First-principles data

| Compound | Case | Theory | Remark | Initial-state Zn 1s core-level binding energy shift relative to the Zn average in the defect-free film [eV] | Initial-state ΔBE(Zn 1s) vs. the same atom without the defect [eV] |
|---|---|---|---|---|---|
| reduced-density amorphous InGaZnO4 (ρ = 5.24 g cm⁻³) | Zn atom (bonded to 4 O; to 5 O without the defect; 2.65 Å from the defect) at an O vacancy holding one H (charge +1; as H on metal; the missing O was bonded to 2 Ga and 1 Zn; nearest metals Ga at 1.9 Å, Zn at 2.7 Å, Ga at 3.1 Å, Zn at 3.2 Å and Ga at 3.3 Å) | r²SCAN | not checked against measurements; a learned potential made the glass; without the cell's charged background, about 0.2 eV higher per unit of positive charge; with the core hole its sign may differ | 0.47 | 0.27 |